DFT results

| Crystal | Symmetry | Theory | Atomic volume [Å3/atom] |
|---|---|---|---|
| Sr$_5$Hg$_7$Ti$_{12}$O$_{36}$ | P$\bar{1}$, No. 2 | r²SCAN | 11.6 |
| BiS$_2$ | C2/m, No. 12 | r2SCAN+rVV10 | 24.0 |